Simulation summary

A (010) slab of Ru5Si3 [Pbam, No. 55] (Ru termination above Si and, on the other side, RuSi termination above Ru) was studied in r²SCAN, where its mean surface energy γ equals 2.37 J/m² and its average of the principal surface stresses (mean of both faces, tension positive) equals 2.6 N/m.
CdGa2SnAs4 [I-42m] was studied in r²SCAN+rVV10, where its E_hull equals 24 meV/atom, its E_coh per atom equals 3.17 eV atom⁻¹, its density equals 5.54 g/cm^3 and its heat of formation with spin-orbit effects included equals -0.286 eV atom⁻¹.
A neutral vacancy on the silicon sublattice in CsEuSiS4 [P212121, No. 19] (silicon chemical potential at its upper limit) was studied in r²SCAN+rVV10 (remark: ends as S on Si's site beside a vacancy of S), where its formation energy before geometry optimization equals 7.53 eV and its change in net magnetic moment equals 2 Bohr magnetons.
A vacancy on the selenium sublattice in ordered Ba0.5Sr0.5CuSeF [P4mm, No. 99] (1a position (0, 0, 0.5), optimal growth conditions for forming this defect) was studied in r²SCAN with HSE06 band edges, where its defect formation energy at mid-gap equals 2.35 eV.
Within r²SCAN+rVV10, the random-alloy phase of Cd0.625Mg0.375GeAs2 [I-42d, No. 122] is found to have an average Cd–As bond length of 2.64 Å and an average Mg–As bond length of 2.60 Å.
Within HSE06, a (112) slab of SrPdF4 [I4/mcm, No. 140] (F termination above 2 F, from the bulk band edges) is found to have an ionization potential (IP) of 8.04 eV.
The germanium self-interstitial in Na8GeAs4 [Fd-3m, No. 227] (under the most favorable growth conditions for the defect) was studied in r²SCAN with HSE06 band edges, where its formation energy in the +4 charge state with the Fermi level at the valence band maximum equals 0.63 eV, its formation energy in the +3 charge state with the Fermi level at the valence band maximum equals 0.02 eV, its formation energy in the +2 charge state with the Fermi level at the valence band maximum equals -0.06 eV, its formation energy in the +1 charge state with the Fermi level at the valence band maximum equals 0.56 eV, its formation energy in the 0 charge state with the Fermi level at the valence band maximum equals 1.19 eV and its formation energy in the -1 charge state with the Fermi level at the valence band maximum equals 2.52 eV.
A nitrogen dopant on an oxygen site in double perovskite Sr2SmSbO6 (Wyckoff site 4e at 0.27, 0.69, 0.04, growth conditions giving the lowest defect formation energy) was studied in r²SCAN with HSE06 band edges, where its formation energy in the +3 charge state with the Fermi level at the valence band maximum equals -0.17 eV, its formation energy in the +2 charge state with the Fermi level at the valence band maximum equals 0.29 eV, its formation energy in the +1 charge state with the Fermi level at the valence band maximum equals 1.68 eV, its formation energy in the 0 charge state with the Fermi level at the valence band maximum equals 3.17 eV and its formation energy in the -1 charge state with the Fermi level at the valence band maximum equals 5.64 eV.
The (110) surface of SrB4S7 [Pmn21] (ending in S over Sr, from the bulk band edges) was studied in HSE06, where its electron affinity χ equals 2.26 eV.
Within HSE06, magnesium hopping between interstitial positions in tin(II) oxide [P4/nmm, No. 129] (tetragonal, q = +2) (remark: r2SCAN's barrier changed by +0.50 eV from the smaller supercell to the larger, so it may not be converged in the cell's size) is found to have a migration barrier for 3D percolation of 1.25 eV.
Within r²SCAN+rVV10 with HSE06 band edges, an oxygen dopant on a sulfur site in alpha-dilanthanum trisulfide (Wyckoff 4c, x = 0.01, y = 0.25, z = 0.39) is found to have a zero-phonon line (ZPL) for electron capture at q = +1 of 1.47 eV, a relaxation energy for electron capture in charge state +1 of 0.74 eV, a mean energy of the phonons coupled to electron capture by a center of charge +1 of 32 meV, a lower-bound estimate of the Huang–Rhys parameter S for electron trapping in charge state +1 of 23.5, a classical energy barrier to non-radiative electron capture by the defect in charge state +1 of 0.18 eV and an emission peak energy for radiative electron capture in charge state +1 of 0.72 eV.
Si on N's site in alpha-Si3N4 [P31c] (site 2a at 0 0 0.29) was studied in r²SCAN with HSE06 band edges (remark: further charges may be stable), where its (1+/0) defect level above the top of the valence band equals 3.93 eV, its (1+/0) defect level below the bottom of the conduction band equals 2.21 eV, its (0/1-) defect level above the top of the valence band equals 4.44 eV and its (0/1-) defect level below the bottom of the conduction band equals 1.70 eV.
Within HSE06, a (110) slab of antifluorite dimagnesium silicide (half a plane of Mg2Si termination above Mg2Si, from the bulk band edges) is found to have an electron affinity χ of 3.35 eV.
Within r²SCAN+rVV10, the random-alloy phase of Mo(Se0.6365Te0.3635)2 [R3m, No. 160] is found to have an average Mo–Se bond length of 2.54 Å and an average Mo–Te bond length of 2.71 Å.
An yttrium dopant on a zirconium site neighboring an yttrium dopant on a hafnium site in ordered Hf0.5Zr0.5O2 [Pc, No. 7] (ordered alloy structure) was studied in HSE06, where its (0/2-) defect level above the top of the valence band equals 0.92 eV and its (0/2-) defect level below the bottom of the conduction band equals 4.67 eV.
Within r²SCAN+rVV10, a (10-11) slab of Ba5As3 [P63/mcm, No. 193] (Ba termination above As) is found to have a perpendicular relaxation of the outermost barium atoms away from the slab's central plane of -0.58 Å.
Within r²SCAN+rVV10 with HSE06 band edges, a silicon dopant on a nitrogen site in C28H16Cu2FeN12 [P-1, No. 2] (2i position, fractional coordinates 0.12, 0.09, 0.86) is found to have a 300 K emission peak width (FWHM) for capture of a VBM hole by the -1 charge state of 0.26 eV.
Within r²SCAN, a (101) slab of α-tungsten silicide (Si termination above W) is found to have a mean of the two principal surface stresses (tension positive) of 1.4 N/m.
Within r²SCAN+U+rVV10, a (0001) slab of 1T-vanadous chloride (Cl termination above V) is found to have a surface energy γ of 0.12 J/m².
Within r²SCAN with HSE06 band edges, a calcium antisite on the vanadium site in Ca2VO4Cl [Pbcm, No. 57] (under the most favorable growth conditions for the defect) is found to have a formation energy in the -3 charge state with the Fermi level at the valence band maximum of 13.47 eV.
Within DD-RSH-CAM, a nitrogen dopant on a selenium site in stannite copper cadmium germanium selenide is found to have a (0/1-) defect level above the top of the valence band of 0.70 eV and a (0/1-) defect level below the bottom of the conduction band of 0.50 eV.
A vacancy on the calcium sublattice in CaGa2As2 [P63/mmc, No. 194] (under the most favorable growth conditions for the defect) was studied in r²SCAN with HSE06 band edges (remark: further charges may be stable), where its formation energy in the -2 charge state with the Fermi level at the valence band maximum equals 0.20 eV.
Se on Cl's site in ScOCl [Pmmn] was studied in r²SCAN+rVV10 with HSE06 band edges (remark: further charges may be stable), where its emission bandwidth at 300 K for electron capture by a center of charge 0 equals 0.54 eV.
The copper self-interstitial in CaCuN [P42/mmc, No. 131] (under the most favorable growth conditions for the defect) was studied in r²SCAN with HSE06 band edges, where its defect formation energy at mid-gap equals 2.52 eV.